DFT results

LAK with a full core hole on r2SCAN geometries gives an O atom (neighbours Ga at 1.91 Å (which has 4 O), Zn at 1.95 Å (4 O), In at 2.17 Å (5 O)) in low-density amorphous InGaZnO4 (5.24 g/cm³) (pristine, quenched model 1, 1 eV broadening, energies calibrated against the measured ZnO peak) (remark: such values missed their lab check; a learned potential made the glass) an O K-edge XANES onset energy at σ = 0.25 Mb of 531.64 eV, a center of mass of the O K-edge XAS spectrum between 528 and 548 eV of 538.30 eV, an O K-edge XAS peak position (1st of 3 peaks) of 533.2 eV, an O K-edge XAS peak position (peak 2 of 3) of 536.9 eV and an O K-edge XAS peak energy E_peak (3rd of 3) of 540.6 eV.